Simulation summary

* B2 W0.5Mo0.5: r²SCAN V/N 16 Å³/atom
* 2H-GaP, +1.5% uniaxial strain along [1-100]: GGA-PBEsol lowest Γ-point phonon frequency excluding acoustic modes (imaginary reported as negative) 73.26 1/cm